Simulation summary

Cd₄CoCu₃ (P4/mmm, No. 123)
functional: PET-OMat-S (machine-learned potential)
C44: 60.66 GPa
maximum phonon frequency at Γ (simulation cell): 184.1 cm⁻¹
Poisson's ratio νH in the Hill approximation: 0.370
polycrystalline longitudinal sound velocity: 3.695 km/s
shear sound speed (polycrystalline): 1.677 km/s
elastic Debye temperature θD: 223.0 K

LaAuSbBi (Pmm2)
functional: PBEsol+D3(BJ)
remark: doubtful: it includes the strain energy of another functional's geometry
formation energy from the elements: -0.78 eV atom⁻¹